RhPt3 (space group P4/mmm, No. 123) by SevenNet-l3i5 (machine-learned potential) => energy per atom referenced to the Pm-3m structure 18.25 meV atom⁻¹
VZn3 (space group P6_3/mmc, No. 194) by HSEsol (remark: doubtful: it includes the strain energy of another functional's geometry) => energy per atom referenced to the Pm-3m structure 4.29 meV atom⁻¹
ordered Mg0.75Zn0.25O (space group R-3m, No. 166) by LDA => energy per atom referenced to the Pm-3m structure 4.98 meV atom⁻¹
Pd3Au (space group I4/mmm) by PBEsol => energy per atom referenced to the Pm-3m structure 0.91 meV atom⁻¹